First-principles data

When Zr3CTe (Cmcm) is calculated with r²SCAN+rVV10, the cell volume per atom is 18.7 Å³/atom.
When KMnF4 (P21/c) is calculated with HSE06, the calculated minimum direct band gap is 4.02 eV.